First-principles data

Within DFT-r2SCAN, an In atom (neighbours O at 1.99, 2.03, 2.10 and 2.12 Å; nearest metal Zn at 2.88 Å; 2.44 Å from the defect) at an O vacancy (charge +2; the missing O was bonded to 2 In and 2 Zn; nearest metals In at 2.4 Å, In at 2.7 Å, Zn at 2.7 Å, Zn at 2.7 Å and Zn at 2.7 Å) in non-crystalline In-Zn oxide of metal composition In:Zn = 1:1 (remark: not checked against measurements; a learned potential made the glass; without the cell's charged background, about 0.2 eV higher per unit of positive charge; with the core hole its sign may differ) is found to have an initial-state In 1s binding-energy shift (relative to its element's mean in the defect-free film) of 0.57 eV and an initial-state In 1s binding-energy shift (relative to the same atom without the defect) of 0.49 eV.